DFT results

| crystal | symmetry | theory | result |
|---|---|---|---|
| kyanite (Al2SiO5) | P-1 | DFT (r2SCAN) | elastic constant (C45) -4.8 GPa; elastic constant (C46) -6.3 GPa; elastic constant (C56) 24.6 GPa |
| BaCaAuN | Cmcm | DFT (r2SCAN) | elastic constant (C44) 30.0 GPa; elastic constant (C55) 37.5 GPa; elastic constant (C66) 23.6 GPa |
| AgInSe2 | Pna21 | r2SCAN+rVV10 | elastic constant (C11) 67.8 GPa; elastic constant (C12) 46.5 GPa; elastic constant (C13) 40.8 GPa; elastic constant (C22) 68.5 GPa; elastic constant (C23) 42.0 GPa; elastic constant (C33) 83.1 GPa |
| PdCu3Au | C2/c | DFT (r2SCAN) | elastic constant (C11) 251 GPa; elastic constant (C12) 149 GPa; elastic constant (C13) 94.3 GPa; elastic constant (C22) 223 GPa; elastic constant (C23) 137 GPa; elastic constant (C33) 264 GPa |
| C10H14Cd2Cl4CuN4O8 | P-1 | r2SCAN+rVV10 | elastic constant (C45) 5.6 GPa; elastic constant (C46) 6.8 GPa; elastic constant (C56) 6.7 GPa |
| Zr4N3 | C2/m | DFT (r2SCAN) | elastic constant (C46) 5.0 GPa |
| PrSbO4 | P21/c | DFT (r2SCAN) | elastic constant (C44) 63.6 GPa; elastic constant (C55) 48.1 GPa; elastic constant (C66) 57.0 GPa; elastic constant (C15) 28.3 GPa; elastic constant (C25) 28.8 GPa; elastic constant (C35) 46.7 GPa |
| TbCr4Al8 | I4/mmm | DFT (r2SCAN) | elastic constant (C11) 235 GPa; elastic constant (C12) 29.3 GPa; elastic constant (C13) 41.5 GPa; elastic constant (C33) 189 GPa; elastic constant (C44) 88.7 GPa; elastic constant (C66) 75.0 GPa |